DFT results

Crystal & Symmetry & Case & Method & Remark & Result \\
\hline
SrLaCu$_{2}$As$_{2}$ & No. 164 & - & vdW-DF2 & - & DOS near E$_{F}$ (about ±0.4 eV) 0.341 states/eV per atom \\
Rh$_{4}$SiP & No. 166 & arsenic replacing phosphorus, substituted fraction x = 1/4 & HISS & - & DOS near E$_{F}$ (about ±0.4 eV) 0.329 states/eV per atom \\
In$_{4}$Ga$_{4}$N$_{7}$As & No. 6 & cadmium replacing gallium (site 2 of 4), doped with 12.5% cadmium & DFT-LDA & - & DOS near E$_{F}$ (about ±0.4 eV) 0.044 states/eV per atom \\
Y$_{3}$CoAl$_{3}$Sn$_{2}$ & No. 157 & neutral aluminum monovacancy, 27-atom simulation cell & DFT (PBEsol) & - & DOS near E$_{F}$ (about ±0.4 eV) 0.433 states/eV per atom \\
Sc$_{6}$Zn$_{5}$Si & No. 65 & neutral scandium monovacancy (8-fold site), 36-atom simulation cell & r2SCAN meta-GGA & - & DOS near E$_{F}$ (about ±0.4 eV) 0.677 states/eV per atom \\
MoPt2Cu & P4/mmm & Nb substituting for Mo, 1 in 8 & DFT (PBEsol) & - & DOS near E$_{F}$ (about ±0.4 eV) 0.585 states/eV per atom \\
HfNbNiSi$_{2}$ & No. 12 & cobalt replacing nickel, substituted fraction x = 1/6 & DFT-LDA & - & DOS near E$_{F}$ (about ±0.4 eV) 0.546 states/eV per atom \\
ordered LaIn$_{1.5}$Al$_{0.5}$ & No. 69 & - & optB88-vdW & - & DOS near E$_{F}$ (about ±0.4 eV) 0.580 states/eV per atom \\
Hf7Nb12Mo2W7C21 & R3 & far pair & HSE06 hybrid DFT & - & DOS near E$_{F}$ (about ±0.4 eV) 0.209 states/eV per atom \\
ThCr2Si2-type NpCo$_{2}$Si$_{2}$ & - & arsenic replacing silicon, substituted fraction x = 1/10 & r2SCAN meta-GGA & not the ground state; doubtful: the cells may be in different spin or electronic states, so their differences needn't come from the stated change & DOS near E$_{F}$ (about ±0.4 eV) 0.781 states/eV per atom; spin polarisation in the vicinity of the Fermi level 40.59 %; total spin moment per cell 19.74 μ_B; largest atomic spin magnetic moment 3.588 μ_B \\
molybdenum phosphide & No. 194 & neutral molybdenum-on-phosphorus antisite defect, +1% biaxial strain in the (0001) plane, 36-atom supercell & optB88-vdW & - & DOS near E$_{F}$ (about ±0.4 eV) 0.465 states/eV per atom \\
ordered Hf$_{0.5}$Zr$_{0.5}$Se$_{0.5}$Te$_{1.5}$ & No. 8 & - & rVV10 & - & DOS near E$_{F}$ (about ±0.4 eV) 0.273 states/eV per atom \\
Pt12PdIn3 & P4/mmm & neutral In vacancy (site 2 of 2), 32-atom cell & r2SCAN+SOC & - & DOS near E$_{F}$ (about ±0.4 eV) 0.840 states/eV per atom \\
Sr$_{2}$AgCu$_{3}$P$_{4}$ & No. 21 & nickel replacing copper (5-fold site), substituted fraction x = 1/9 & HSE06 hybrid DFT & - & DOS near E$_{F}$ (about ±0.4 eV) 0.291 states/eV per atom \\
Y$_{5}$Ge$_{3}$ & No. 193 & lithium replacing germanium, doped with 8.33% lithium & r2SCAN meta-GGA & - & DOS near E$_{F}$ (about ±0.4 eV) 0.633 states/eV per atom \\
D019 WIr$_{3}$ & - & germanium replacing tungsten, substituted fraction x = 1/6 & r2SCAN meta-GGA & - & DOS near E$_{F}$ (about ±0.4 eV) 0.477 states/eV per atom \\
RuPd$_{2}$NiGe$_{2}$ & No. 137 & - & DFT-LDA & - & DOS near E$_{F}$ (about ±0.4 eV) 0.776 states/eV per atom \\
SrPd4In & F-43m & - & r2SCAN+rVV10 & - & DOS near E$_{F}$ (about ±0.4 eV) 0.401 states/eV per atom \\
Co$_{4}$Al$_{3}$Ge & No. 47 & - & r2SCAN meta-GGA & - & DOS near E$_{F}$ (about ±0.4 eV) 0.387 states/eV per atom; spin polarisation in the vicinity of the Fermi level 44.53 %; largest atomic spin magnetic moment 0.660 μ_B \\
Chevrel-phase YMo$_{6}$Se$_{8}$ & - & neutral yttrium self-interstitial, 30-atom simulation cell & r2SCAN meta-GGA & - & DOS near E$_{F}$ (about ±0.4 eV) 0.211 states/eV per atom \\
TiTa$_{4}$NbC$_{6}$ & No. 25 & tin replacing niobium, substituted fraction x = 1/4 & optB86b-vdW & - & DOS near E$_{F}$ (about ±0.4 eV) 0.319 states/eV per atom \\
famatinite Cu$_{3}$SbS$_{4}$ & No. 121 & tin replacing sulfur, doped with 6.25% tin & DFT (PBEsol) & - & DOS near E$_{F}$ (about ±0.4 eV) 0.328 states/eV per atom \\
WMo$_{5}$N$_{6}$ & No. 155 & antimony replacing molybdenum (site 1 of 3), substituted fraction x = 1/20 & HSE06 hybrid DFT & - & DOS near E$_{F}$ (about ±0.4 eV) 0.373 states/eV per atom \\
Y5Sn3 & I4/mcm & - & optPBE-vdW & - & DOS near E$_{F}$ (about ±0.4 eV) 1.048 states/eV per atom \\
Be$_{12}$W & No. 139 & neutral beryllium-on-tungsten antisite defect, 52-atom simulation cell & HISS+SOC & - & DOS near E$_{F}$ (about ±0.4 eV) 0.105 states/eV per atom \\
Ba$_{2}$Ti$_{2}$O$_{5}$ & No. 123 & hafnium replacing titanium, substituted fraction x = 1/8 & DFT-LDA & - & DOS near E$_{F}$ (about ±0.4 eV) 0.370 states/eV per atom \\
Ca8Ga2Si & C2/m & - & BEEF-vdW & - & DOS near E$_{F}$ (about ±0.4 eV) 0.614 states/eV per atom \\
ordered YTe$_{0.5}$Se$_{0.5}$ & No. 99 & chlorine replacing tellurium, substituted fraction x = 1/8 & DFT (PBEsol) & - & DOS near E$_{F}$ (about ±0.4 eV) 0.503 states/eV per atom \\
Fe$_{2}$IrCo$_{2}$NiGa$_{2}$ & No. 115 & palladium replacing nickel, substituted fraction x = 1/4 & DFT (PBEsol) & - & DOS near E$_{F}$ (about ±0.4 eV) 0.816 states/eV per atom; spin polarisation in the vicinity of the Fermi level -50.31 %; largest atomic spin magnetic moment 2.886 μ_B \\
Fe$_{5}$Ni$_{3}$ & No. 65 & neutral nickel monovacancy (next to 10 Fe and 2 Ni), 32-atom simulation cell & r2SCAN meta-GGA & doubtful: it relaxed to a cell whose proportions differ from the given one's by over 8% & DOS near E$_{F}$ (about ±0.4 eV) 0.719 states/eV per atom; spin polarisation in the vicinity of the Fermi level -61.80 %; total spin moment per cell 64.23 μ_B; largest atomic spin magnetic moment 3.013 μ_B \\
MgIn$_{5}$Se$_{8}$ & No. 119 & - & DFT-LDA & - & DOS near E$_{F}$ (about ±0.4 eV) 0.213 states/eV per atom \\
L12 Pt$_{3}$Al & - & gold replacing platinum, substituted fraction x = 1/24 & HSE06 hybrid DFT & - & DOS near E$_{F}$ (about ±0.4 eV) 0.472 states/eV per atom \\